We ran HSE on Zr on La's site in rhombohedral LaAlO3 (R-3c) (with the pure elements as reservoirs) (remark: a hybrid suits this metal reservoir poorly; not checked against measurements) and found that its formation energy with Fermi level in mid gap is 1.67 eV, its most stable charge with Fermi level in mid gap is 1 e, its formation energy with Fermi level at valence band top (charge +1) is -1.07 eV, its formation energy with Fermi level at valence band top (charge 0) is 3.41 eV and its formation energy with Fermi level at valence band top (charge -1) is 8.81 eV.
We ran HSE on an iron dopant on an aluminum site in aluminum nitride (AlN) (charge -1, spin 2, about Cs symmetry, nucleus: Al with 4 N at 1.84 to 1.91 Å, 3.11 Å from the atom with the most spin, mean of 2 alike) and found that its quadrupole coupling eQVzz/h of ²⁷Al is -4.47 MHz, its field-gradient asymmetry η is 0.40, its net spin on the atom (in its Voronoi cell) is 0.008 electrons, its net s spin on the atom (in its PAW sphere) is 0.001 electrons, its net p spin on the atom (in its PAW sphere) is 0.001 electrons and its net d spin on the atom (in its PAW sphere) is 0.002 electrons.
We ran HSE06 ΔSCF on an O atom (bonded to 1 H at 0.97 Å, 1 Zn at 2.15 Å and 2 In at 2.30 to 2.40 Å; bonded to the added H; 6.9 Å into the amorphous InGaZnO4 from the other interface) at an O vacancy with added 2 H (charge +2; 6.8 Å into the amorphous InGaZnO4 from the interface) in a stack of amorphous InGaZnO4 with an amorphous Al2O3 overlayer (remark: atoms' shifts narrowly missed their lab check; one small model of the interface; includes a wider rearrangement of the stack; atoms move off their sites) and found that its core-level O 1s binding-energy shift (relative to the same atom without the defect) is 2.35 eV.
When an extra oxygen atom in an interstitial position near the boundary between HfO2/SiO2 and the (001) face of Si0.75Ge0.25 strained to match silicon (0.9 Å into the amorphous SiO2 from interface 1, the upper (001) face of Si0.75Ge0.25 against SiO2, bonded to 2 Si at charge 0, bonded to 2 Si at charge -2) is calculated with r²SCAN (remark: one site in one model; its rebonding leaves an atom further out short of a bond; the defect moves or rebonds away from this site; not converged with the cell's size; its depth differs with its charge; the same calculation in HSE06 missed its lab check), the effective correlation energy U (charge -1) is -2.15 eV.
We ran r²SCAN on a Zn atom (bonded to 4 O; 2.41 Å from the defect) at interstitial H (charge +1; as a hydroxyl; nearest metals Zn at 2.3 Å, Zn at 2.4 Å, In at 2.5 Å, Zn at 2.5 Å and Zn at 2.6 Å) in amorphous In-Zn oxide (In:Zn = 1:2) (remark: not checked against measurements; a learned potential made the glass; without the cell's charged background, about 0.2 eV higher per unit of positive charge; with the core hole its sign may differ) and found that its initial-state Zn 1s binding-energy shift (relative to its element's mean in the defect-free film) is -0.19 eV and its initial-state Zn 1s binding-energy shift (relative to the same atom without the defect) is 0.14 eV.
We ran r²SCAN on an O atom (bonded to 2 In, 1 Ga and 1 Zn; to 1 In, 1 Ga and 1 Zn without the defect; 3.80 Å from the defect) at interstitial H (charge -1; as a hydroxyl; nearest metals Zn at 2.4 Å, In at 2.6 Å, In at 2.7 Å, Ga at 2.9 Å and Zn at 2.9 Å) in a-In–Ga–Zn–O with cation ratio In:Ga:Zn = 1:1:2 (remark: not checked against measurements; a learned potential made the glass; it may ionize in a larger cell; metals trap two of the electrons, and in HSE06 such forms are almost never as stable as charge +1; includes a lasting rearrangement of the glass; without the cell's charged background, about 0.2 eV higher per unit of positive charge; with the core hole its sign may differ) and found that its initial-state O 1s binding-energy shift (relative to its element's mean in the defect-free film) is 0.01 eV and its initial-state O 1s binding-energy shift (relative to the same atom without the defect) is 0.10 eV.
We ran PBE0-D3(BJ)/SMD//B3LYP-D4 with no outer waters on the aqueous conversion of [Co(C5H7NO4)(H2O)3] (octahedral, quartet, ligand bound by 1 amine N and 2 carboxyl O) to [Co(C5H7NO4)(H2O)5] (octahedral, quartet, ligand bound by 1 carboxyl O) (balanced by liquid water; ligand, in any protonation state: L-glutamate) (remark: not checked against measurements) and found that its standard Gibbs energy change at 25 °C is 37.1 kJ/mol.
We ran r²SCAN on Cl on O's site next to a vacancy of O in α-quartz GeO2 (P3121) (in the lowest form on its migration path) (remark: the pair may not be bound; a rival form or path lies close; depends on the cell's size; not checked against measurements) and found that its relaxation volume (charge +3, Fermi level at the valence band top) is -3.5 Å³ and its relaxation volume (charge +3, Fermi level at the conduction band bottom) is 16.5 Å³.
When the reaction dmap* → CH3N(CH3)CH2C(CH3)O* + H* on Ni-terminated δ-Ni2Si(100) (axes b < a < c) precovered with 15.3 Si per nm² (1.05 nm² cell, dmap: 1-dimethylamino-2-propoxide) is calculated with harmonic transition-state theory on r2SCAN+rVV10//rev-vdW-DF2 (remark: the same calculation in rev-vdW-DF2 missed its lab check on clean surfaces' barriers; a structure isn't fully relaxed), the log10 of the forward rate constant in s⁻¹ (200 °C) is -5.1, the log10 of the forward rate constant in s⁻¹ (300 °C) is -1.8 and the log10 of the forward rate constant in s⁻¹ (400 °C) is 0.4.
We ran HSE06+D3(BJ)//r2SCAN+rVV10 on a single gallium adatom on a bare InP(110) surface (remark: the same calculation in r2SCAN+rVV10 missed its lab check on metal adatoms) and found that its adsorption energy from the free atom (negative if bound) is -2.040 eV.
When a pair made of a titanium dopant on a hafnium site and an oxygen self-interstitial in ferroelectric orthorhombic hafnium oxide (charge +2, at a 3-fold site of O, C1 symmetry, atom: the defect's O with the shorter distance to its nearest O, with 1 O, 1 Ti and 2 Hf as neighbours) is calculated with r²SCAN, the single-atom (Einstein) wavenumber (stiffest axis, with all other atoms held) is 694 cm-1, the single-atom (Einstein) wavenumber (middle axis, with all other atoms held) is 507 cm-1 and the single-atom (Einstein) wavenumber (softest axis, with all other atoms held) is 326 cm-1.
We ran TASK on r2SCAN+rVV10 geometries on HfS2 (P-3m1) with 4.17% of the Hf sites occupied by Ta (6.2×10²⁰ cm⁻³) (bulk layered crystal, periodic array of neutral dopants, at the undoped r2SCAN+rVV10 lattice, site symmetry -3m, no spin-orbit coupling) (remark: not checked against measurements; another form is close in energy, and other methods may prefer it) and found that its shift of the valence band edge on doping (aligned at the host's cores) is -0.004 eV, its spectral weight kept by the valence band edge is 100 %, its share of the valence band edge on Ta is 0.1 %, its spin splitting of the valence band edge (minority minus majority) is 0.001 eV, its shift of the conduction band edge on doping (aligned at the host's cores) is -0.053 eV and its spectral weight kept by the conduction band edge is 64 %.